- Sr2InTaO6 in I4/m, In vacancy: r²SCAN with HSE06 band edges (remark: The perfect crystal gains by a distortion that a defect or a carrier set off in another calculation, so it is probably unstable at 0 K, and these numbers are for the undistorted form) number of unpaired electrons in the +3 charge state 0.00, number of unpaired electrons in the +2 charge state 1, number of unpaired electrons in the +1 charge state 0.00, number of unpaired electrons in the -3 charge state 0.00
- AsV in Cmcm: r²SCAN with spin–orbit coupling magnetic anisotropy energy density 0.18 MJ/m³, MAE 0.036 meV per magnetic atom
- monoclinic O2Zr in P2_1/c, Ga at the Zr position adjacent to Ga at the Zr position: PBE0 charge-state transition level (0/2-) referenced to the VBM 1.98 eV
- AuCd2GaTe4 in I-42m, Mössbauer hyperfine parameters of 197Au: r²SCAN+rVV10 Au Mössbauer ΔEQ 0.62 mm/s, Vzz at the Au nucleus 5.81 ×10²¹ V/m², asymmetry parameter η of the Au EFG tensor 0.00
- ErN4NpSr2 in P2/m: r²SCAN shifted to the HSE06 gap (remark: 4f levels left out) theoretical offset of the absorption onset above the band gap 0.10 eV, threshold energy for direct absorption of 10 per micrometer 2.66 eV, α_dir(589 nm) 4.6 per μm, ideal solar conversion efficiency of a 0.5 micron thick PV cell without phonon-assisted absorption 27.5 %
- C22H16N2O2 in P-1: r²SCAN+rVV10 shifted to the HSE06 gap α_dir(589 nm) 5.6 per μm
- non-crystalline SiN1.333, Au interstitial, mean over sites: HSE06 (remark: this method missed its lab check in oxides; a learned potential made the glass; only 3 of 6 sites gave a value) E_vert(+3→+2) referenced to the valence band maximum 0.44 eV, vertical defect level below Ec, charge state +3 to +2 3.72 eV
- Al2IrSr in R3m, Mössbauer hyperfine parameters of 193Ir: r2SCAN Ir Mössbauer ΔEQ 3.75 mm/s, Vzz at the Ir nucleus 24.3 ×10²¹ V/m², asymmetry parameter η of the Ir EFG tensor 0.00